Rh migration by the vacancy mechanism in CoSi2 [Fm-3m] (starting from Rh on Si's site and a vacancy of Si, whose lowest pair has Rh moved to Co's site, rich limits set by the pure elements or spontaneous vacancies, ignoring other compounds) was studied in RPBE on r2SCAN geometries (remark: the same calculation in r2SCAN missed its lab check; an upper bound; a lower path may be missing; diffusion in real samples may be far faster), where its activation energy of diffusion with equilibrium vacancies (Co-rich) equals 2.60 eV and its activation energy of diffusion with equilibrium vacancies (Si-rich) equals 3.22 eV.